Computed values

We ran r2SCAN+SOC on the (010) surface of ordered Hf1.5Zr0.5CN (space group #12) (4.9 Å slab) and found that its D(E) averaged from about 0.2 eV below to about 0.2 eV above E_F is 0.346 states/eV per atom.